Calculated properties

crystal & space group & system & method & remark & result \\
\hline
gas-phase reaction BH2(NEtMe) → BH3 + MeN=CHMe & - & - & transition-state theory on ωB97M(2)//PBE0-D3(BJ) & not checked against measurements; the saddle lies below the separated products & log10 of the high-pressure-limit rate constant in s⁻¹ at 200 °C -10.3; log10 of the high-pressure-limit rate constant in s⁻¹ at 300 °C -6.1; log10 of the high-pressure-limit rate constant in s⁻¹ at 400 °C -3.2 \\
gas-phase dissociation GeMe3(OAc)⁻ (in loosely held pieces) → GeMe2(OAc) + CH3⁻ & - & - & ωB97M-V//ωB97X-D3(BJ) & not checked against measurements; the ion is at best metastable & E_diss at 0 K 2.70 eV \\
In adatom on a freestanding 1T-phase SnS₂ monolayer & - & - & rev-vdW-DF2 & - & most stable charge state for EF at midgap 1 e \\
amorphous In-Ga-Zn oxide (In:Ga:Zn = 1:4:1) & - & O atom (neighbours Ga at 1.89 Å (which has 3 O), In at 2.15 Å (5 O), In at 2.15 Å (5 O), Ga at 2.25 Å (5 O); 2.53 Å from the defect) at an O vacancy (charge +1; the missing O was bonded to 1 In and 2 Ga; nearest metals Ga at 1.7 Å, In at 2.2 Å, Ga at 2.7 Å, In at 3.4 Å and Ga at 3.4 Å) & r²SCAN & not checked against measurements; a learned potential made the glass; this form is never the stable one in HSE06 & ¹⁷O isotropic hyperfine coupling constant -89.0 MHz; smallest-magnitude ¹⁷O A-tensor principal component -77.0 MHz; intermediate-magnitude principal component of the oxygen-17 hyperfine interaction -77.0 MHz; principal ¹⁷O hyperfine coupling constant of largest magnitude -114 MHz \\
gas-phase dissociative electron attachment e⁻ + GeMe2(SiH3) → GeMe2 + SiH3⁻ & - & - & ωB97M-V//ωB97X-D3(BJ) & not checked against measurements; a structure keeps a stray imaginary mode & thermochemical threshold Eth(0 K) 0.42 eV \\
tetragonal PbTiO3 & P4mm & Ru on Pb's site & DD-RSH-CAM & - & Ru–O nearest-neighbour bond length for charge -1 2.06 Å; Ru dopant offset from the lattice site at q = -1 1.66 Å; Ru–O nearest-neighbour bond length for charge -2 2.05 Å; Ru dopant offset from the lattice site at q = -2 1.54 Å \\
Zn* on W(110) & - & - & RPBE//rev-vdW-DF2 & the same calculation in rev-vdW-DF2 missed its lab check on binding energies & harmonic free energy of adsorption at 10 Pa and 200 °C -0.19 eV; harmonic free energy of adsorption at 10 Pa and 300 °C 0.01 eV; harmonic free energy of adsorption at 10 Pa and 400 °C 0.20 eV \\
isolated Ru adatom on a pseudomorphic Ir monolayer on Cu(111) & - & - & GGA-PBEsol & the same calculation in r2SCAN+rVV10 missed its lab check on metal adatoms; functionals disagree on its spin; the added element's arrangement is assumed & adsorption energy referenced to the isolated gas-phase atom (negative if bound) -5.919 eV \\
isolated neutral Sr–Te diatomic system & - & lowest electronic state found, head-on collision, vs. center-of-mass energy & scalar-relativistic ωB97M-V & not checked against measurements & minimum approach distance at an energy of 1 eV 2.197 Å; minimum approach distance at an energy of 3 eV 2.092 Å; minimum approach distance at an energy of 10 eV 1.874 Å; minimum approach distance at an energy of 30 eV 1.583 Å; minimum approach distance at an energy of 100 eV 1.248 Å; minimum approach distance at an energy of 300 eV 0.956 Å \\
reaction cyclo[CH2CH2CHCHCH]* → CpH* + H* on Si-terminated C54-TiSi2(111) & - & - & rev-vdW-DF2 & not checked against measurements & energy change of the surface reaction, each species adsorbed on its own 0.25 eV \\
the reaction CH3CHNHCH3* → CH3CNHCH3* + H* on Rh(111) & - & - & rev-vdW-DF2 & not checked against measurements & energy change of the surface reaction, each species adsorbed on its own -0.20 eV \\
a-Ga-Zn-O (cation ratio Ga:Zn = 1:5) & - & Zn atom (neighbours O at 1.91, 1.94, 2.21 and 2.21 Å; nearest metal Zn at 2.81 Å; 2.09 Å from the defect) at an O vacancy (charge +1; the missing O was bonded to 4 Zn; nearest metals Zn at 2.0 Å, Zn at 2.0 Å, Zn at 2.1 Å, Zn at 2.2 Å and Zn at 2.8 Å) & LAK on r2SCAN geometries & a learned potential made the glass; it may ionize in a larger cell; this form is never the stable one in HSE06 & s-channel spin population in the atom's projector augmented-wave sphere 0.021 electrons; p spin population ρp inside the atom's PAW sphere 0.020 electrons; d component of the site-projected spin magnetisation (PAW sphere) 0.012 electrons \\
a-InGaZnO (In:Ga:Zn = 1:2:1) & - & Ga atom (bonded to 4 O at 1.82 to 1.91 Å) (the higher in coupling of 2 such), quenched, defect-free, sample ID 1 & r2SCAN with semicore states & such values missed their lab check; a learned potential made the glass & nuclear quadrupole coupling constant C_Q of ⁷¹Ga 23.2 MHz \\
Ce-doped o-ZrO₂ (Pca2₁) at 6.25% of the cation sites, with the dopants layered in successive adjacent cation planes perpendicular to b & - & uniform P → −P switching, polar ↔ spacer layer conversion, unstressed Zr₃₀Ce₂O₆₄ cell & r²SCAN & not checked against measurements & energy barrier to polarisation reversal, ΔEb 33.2 meV per formula unit; total energy change on polarization reversal with the dopant configuration frozen -0.1 meV per formula unit; ½ΔP on switching, c-axis component 49.1 μC cm⁻² \\
isolated neutral Co–Cd diatomic system & - & lowest electronic state found, unrestricted calculation & scalar-relativistic r2SCAN & - & net unpaired electron count at an internuclear distance of 0.3 Å 1; net unpaired electron count at an internuclear distance of 0.35 Å 1; net unpaired electron count at an internuclear distance of 0.4 Å 1; net unpaired electron count at an internuclear distance of 0.45 Å 3; net unpaired electron count at an internuclear distance of 0.5 Å 1; net unpaired electron count at an internuclear distance of 0.6 Å 1 \\
cubic MgAg₂Cd & Fm-3m, No. 225 & r2SCAN lattice parameters and atomic positions & r²SCAN & - & Sharvin conductance per unit area through the (001) plane 0.799 ×10¹⁵ S/m²; Sharvin conductance per unit area through the (110) plane 0.783 ×10¹⁵ S/m²; Sharvin conductance per unit area through the (111) plane 0.823 ×10¹⁵ S/m² \\
C & Fd-3m & interstitial N, in its lowest form at each charge & r²SCAN & - & relaxation volume (charge state +1, electron reservoir at the VBM) 10.0 Å3; relaxation volume in charge state +1 with the Fermi level at the conduction band minimum 10.9 Å3; min. slope of formation energy vs. (001) biaxial tensile strain across orientational variants of the defect, q = +1, EF = VBM -742 meV/%; largest (most positive) strain derivative of the formation energy among defect orientations, (001) biaxial tension, charge state +1, Fermi level at the valence band maximum -161 meV/%; rate of change of the formation energy with uniaxial-stress tensile strain along [110], q = +1, Fermi energy at the valence band edge, lowest value over orientations -366 meV/%; max ∂E_form/∂ε for [110] uniaxial stress, tension positive, maximum taken over orientations, charge state q = +1, εF = VBM -63 meV/% \\
α-cristobalite SiO2(101) with 4.9 single silanols per nm² & - & O atom (in H3O3Si; bonded to 2 O) of the adsorbed product of the step O-SiH3* + O3 → O-SiH2(OOOH)* (earlier: SiH3(NiPr2) binds at O-H and loses NiPr2 as HNiPr2), coverage 0.61 per nm² & r2SCAN on r2SCAN+rVV10 geometries & the product may have lower forms & O Bader charge (ground state) -0.04 e \\
interstitial H in amorphous InGaZnO₄ (cooling rate of 270 × 10¹² K/s) & - & simulation cell of 168 atoms, sample ID 4 & r2SCAN + transition-state theory & a learned potential made the glass; the activation energy is too high, to judge by measurements & log₁₀(D / cm² s⁻¹) at 100 °C for EF = E_CBM, including trapping at q = -1 -19.9; log₁₀(D / cm² s⁻¹) at 200 °C for EF = E_CBM, including trapping at q = -1 -16.1; log₁₀(D / cm² s⁻¹) at 300 °C for EF = E_CBM, including trapping at q = -1 -13.6; log₁₀(D / cm² s⁻¹) at 400 °C for EF = E_CBM, including trapping at q = -1 -11.9 \\
otherwise hydrogen-terminated Ge(110) surface & - & reaction Cl* + H* → HCl(g) (recombinative desorption) at two bonded surface atoms (Ge-Cl and Ge-H), surface supercell of 1.36 nm² & r2SCAN+rVV10 & - & E_ZPE(TS) − E_ZPE(initial state) -0.09 eV; zero-point correction to ΔE_rxn, to the separated products -0.06 eV \\
P42/nmc-phase HfO₂ whose cation sites are 12.5% In and whose O sites are 3.12% vacant, the vacancies compensating the dopant & - & zero stress, one Hf₂₈In₄O₆₂ special quasirandom structure (SQS) & r2SCAN+rVV10 & this method missed its lab check; the tetragonal cell is distorted, and is tetragonal only on average & relative energy with respect to the ferroelectric Pca2_1 phase 9.1 meV per formula unit \\
hcp Ru(0001) / 4 atomic planes of fcc Ir(111) / hcp Ru(0001) junction & - & stacking listed from the bottom, up to 0.4% strain, close-packed rows aligned & r²SCAN & an idealized interface & σ_Bader(Ru, bottom) 1.9 e/nm²; electrons lost per unit area by the Ir (Bader analysis, negative if gained) -3.7 e/nm²; σ_Bader(Ru, top) 1.9 e/nm² \\
gas-phase dissociation YCl2(NEtMe) → YCl(NEtMe) + Cl & - & - & ωB97M-V//ωB97X-D3(BJ) & not checked against measurements & BDE at 0 K 5.43 eV \\
the gas-phase dissociative electron attachment e⁻ + CF3SO3H → CF3SO2 + OH⁻ & - & parent molecule: trifluoromethanesulfonic acid & ωB97M-V//ωB97X-D3(BJ) & not checked against measurements & thermochemical threshold Eth(0 K) 2.03 eV \\
ferroelectric LiTaO3 & R3c & Ga on Li's site & DD-RSH-CAM & - & (2+/0) thermodynamic transition level above the valence band edge 5.96 eV; (2+/0) thermodynamic transition level below the conduction band edge 0.66 eV \\
zinc-blende-type GaN alloyed with Zn and Ti at cation fractions of 12.5% and 12.5%, respectively & - & zero stress, one Ga₃₆Zn₆Ti₆N₄₈ special quasirandom structure (SQS) & r2SCAN+rVV10 & - & average volume per cation 22.97 Å3 \\
cubic ScRu₃C & Pm-3m, No. 221 & r2SCAN lattice parameters and atomic positions & HSE06 + Boltzmann transport with a constant mean free path & the same calculation in r2SCAN missed its lab check & 295 K ordinary Hall coeff. (low field, − for electrons, + for holes) 1.48 ×10⁻¹⁰ m³/C \\
a-In-Ga-O (cation ratio In:Ga = 3:1) & - & In atom (bonded to 6 O; 3.34 Å from the defect) at interstitial H (charge -1; as a hydroxyl; nearest metals Ga at 2.4 Å, Ga at 2.5 Å, In at 2.7 Å, Ga at 2.8 Å and In at 3.0 Å) & r²SCAN & not checked against measurements; a learned potential made the glass; it may ionize in a larger cell; metals trap two of the electrons, and in HSE06 such forms are almost never as stable as charge +1; includes a lasting rearrangement of the glass; without the cell's charged background, about 0.2 eV higher per unit of positive charge; with the core hole its sign may differ & initial-state contribution to the In 1s binding energy shift from the average over In atoms in the defect-free film 0.20 eV; defect-induced initial-state shift in the In 1s binding energy of the same atom -0.41 eV \\
Ru(cyclo[C(CH(CH3)2)CHCHC(CH2)CHCH]) adsorbed on Ru(0001) & - & - & r2SCAN+rVV10//rev-vdW-DF2 & the same calculation in rev-vdW-DF2 missed its lab check & formation energy relative to Ru(s), CH₄(g) and H₂(g) 8.47 eV \\
cubic molybdenum & Im-3m, No. 229 & freestanding NW (wire axis ∥ [111], D = 0.6 nm), periodic cell of 5 atoms, current parallel to the wire, at 300 K & PBEsol + non-self-consistent spin-orbit coupling on rescaled r2SCAN geometries & not checked against measurements & Sharvin conductance 6.00 G₀; specific ballistic conductance Gb/A 1.64 ×10¹⁵ S/m²; ballistic conductance per unit area relative to bulk 1.28; bulk-normalized conductivity (CRTA, same τ as bulk) 0.913 \\
the gas-phase dissociation MnOF → MnO + F & - & - & CCSD(T)//ωB97X-D3(BJ) & not checked against measurements & BDE at 0 K 4.88 eV \\
aqueous-phase reaction between HF and Zr(OH)₃(NH₂) forming NH₃ and ZrF(OH)₃ & - & in pure water, 1 M undissociated molecules, continuum solvation only & DLPNO-CCSD(T)/CBS//B3LYP-D4 plus ωB97M-V/SMD solvation & checked against only a few measurements; the continuum hydrates HF too weakly & ΔG at 25 °C -98.1 kJ mol⁻¹ \\